DFT results

## InGa3O6 [R3]
LDA results
me*: 0.20 m₀

## Ba4PbZr5O15 [P4/mmm]
PBE results
remark: doubtful
me*: 0.58 m₀

## Sc2AgCuCl8 [P-4], (110) in-plane biaxial strain of +1.5%
PBEsol results
me*: 0.93 m₀

## InGaAlP3 [Cm]
LDA results
remark: doubtful
me*: 0.35 m₀

## NiO [R-3m], under uniaxial strain of +2.4% in the [0001] direction, other dimensions fixed
revPBE results
remark: doubtful: the k-points may have missed a band edge, or a crossing of bands
me*: 0.99 m₀

## Mg2HfGeO6 [R3]
PBE results
me*: 0.48 m₀

## monoclinic CsHSO4, -0.8% axial strain in the [100] direction
LDA results
me*: 0.51 m₀

## zinc-blende AlSb, -1% axial strain in the [111] direction
r²SCAN results
remark: doubtful: the k-points may have missed a band edge, or a crossing of bands
me*: 0.34 m₀
lab value: unstrained AlSb (zincblende, F-43m): electron mass = 0.39 m_e